DFT results

| crystal | system | functional | remark | result |
|---|---|---|---|---|
| aqueous-phase scission of the silicon–germanium bond in Si(GeH3)(OH)2-GeH3 (a molecular model for SiGe) by the F⁻ ion | A-type (associative) path, +1 explicit H2O, 1 M etchant | LC-ωPBE-D3(BJ)/SMD//B3LYP-D4 | this method missed its lab check; the change with temperature is unreliable; with so few waters the barrier may be far off; ωB97M-V's barriers for Ge and SiGe are far above those from measured etch rates | log10 of the Eyring rate per bond in s⁻¹ (80 °C, 1 mol/L of etchant) 9.4 |
| peracetic-acid-mediated oxidation of the Si-Si bond of SiF3-Si(SiH3)(GeH3)2 (cluster model for SiGe) in water | explicit solvation by 3 extra waters, 1 molar etchant, oxidation in more than one elementary step | LC-ωPBE-D3(BJ)/SMD//B3LYP-D4 | this method missed its lab check; the change with temperature is unreliable | log10 of the Eyring rate per bond in s⁻¹ (80 °C, 1 mol/L of etchant) 2.8 |
| Si-C cleavage by HF2⁻(aq) in SiF3-CH2Si(OH)3 (cluster model for SiC or SiCO) | associative attack at 1 molar etchant, with 3 more water molecules included explicitly | LC-ωPBE-D3(BJ)/SMD//B3LYP-D4 | this method missed its lab check; the change with temperature is unreliable | log10 of the Eyring rate per bond in s⁻¹ (80 °C, 1 mol/L of etchant) -4.6 |
| cleavage of the Si–N bond of the silicon nitride cluster model Si(OH)3-NHSiH3 by HF in aqueous solution | associative attack at 1 molar etchant, with 6 more water molecules included explicitly | PBE0-D3(BJ)/SMD//B3LYP-D4 | this method missed its lab check; the change with temperature is unreliable; ωB97M-V's Si-N barriers are far below those from measured etch rates | log10 of the Eyring rate per bond in s⁻¹ (80 °C, 1 mol/L of etchant) 3.4 |
| aqueous-phase hydrolysis of the Sc-O linkage by water in the ScF2(H2O)-OSc(OH)2(H2O) cluster representing Sc2O3 | 3 extra explicit H2O, pure water, hydrolysis reaction | r2SCAN-D4/SMD//B3LYP-D4 | this method missed its lab check; the change with temperature is unreliable; the metal has fewer neighbors than in many solids, so may react far more easily than its film; the metal may hold too few waters; ωB97M-V's barriers on metals are below measured ones; forms with a further bridge, which can be much lower, were left out | log10 of the Eyring rate per bond in s⁻¹ (80 °C, in pure water) 6.4; log10 of the Eyring rate per bond in s⁻¹ (160 °C, in pure water) 7.3 |
| aqueous ScF2(H2O)-OSc(OH)2(H2O) + H3PO4 reaction (Sc–O cleavage, Sc2O3 cluster model) | microsolvated by 3 extra waters, 1 mol/L etchant, metal binds the entering ligand first | r2SCAN-D4/SMD//B3LYP-D4 | this method missed its lab check; the change with temperature is unreliable; the metal has fewer neighbors than in many solids, so may react far more easily than its film; the metal may hold too few waters; ωB97M-V's barriers on metals are below measured ones; forms with a further bridge, which can be much lower, were left out | log10 of the Eyring rate per bond in s⁻¹ (80 °C, 1 mol/L of etchant) 6.9; log10 of the Eyring rate per bond in s⁻¹ (160 °C, 1 mol/L of etchant) 7.8 |
| the aqueous cleavage of the Sc-O bond of Sc(OH)2(H2O)-OSi(OH)3 (a cluster model of a silicate of Sc) by OH⁻ | 3 further explicit waters, etchant at 1 mol/L, hydrolysis | LC-ωPBE-D3(BJ)/SMD//B3LYP-D4 | this method missed its lab check; the change with temperature is unreliable; the metal has fewer neighbors than in many solids, so may react far more easily than its film; the metal may hold too few waters; ωB97M-V's barriers on metals are below measured ones; forms with a further bridge, which can be much lower, were left out | log10 of the Eyring rate per bond in s⁻¹ (80 °C, 1 mol/L of etchant) 6.6 |
| H2O2/HF oxidation of the Si-Si bond in SiH(OSiH3)2-SiH3, a cluster model of the native oxide on silicon, in water | 1 mol dm⁻³ preassociated etchant, 3 further water molecules treated explicitly, oxidation in one elementary step | PBE0-D3(BJ)/SMD//B3LYP-D4 | this method missed its lab check; the change with temperature is unreliable | log10 of the Eyring rate per bond in s⁻¹ (80 °C, 1 mol/L of preassociated etchant) -3.0 |